Calculated properties

compound & space group & expt. & method & result \\
\hline
ZnLi2SiO4 & Pc & - & PBE & cell volume per atom 10.6 A^3/atom \\
Be3FeW2 & P63/mmc & - & PBE & density 11.39 g cm⁻³; energy of cohesion 5.70 eV per atom; density of states at the Fermi level 0.39 per eV per atom \\
Fe5B2 & Cmmm & - & r2SCAN & maximum local magnetic moment 2.84 Bohr magnetons; saturation magnetisation μ_0M_s 2.09 T; magnitude of the spin polarization at the Fermi level 9 %; E(lowest non-FM order) − E(FM) 32 meV per magnetic atom \\
MoO5P & Cc & - & r2SCAN+U & maximum local magnetic moment 0.43 Bohr magnetons; saturation magnetisation μ_0M_s 0.00 T; E(lowest non-FM order) − E(FM) -6 meV per magnetic atom \\
cohenite (Fe3C) & - & formation enthalpy = 21 kJ/mol (298 K) & r2SCAN & formation energy from the elements 0.21 eV per atom \\
FeCsO2 & Ima2 & - & r2SCAN+U & formation energy from the elements -1.77 eV per atom \\
V2MgO6 & I4/mmm & - & PBEsol & density 1.48 g cm⁻³ \\
GaYLi2 & Fm-3m & - & PBE & formation energy from the elements -0.29 eV per atom \\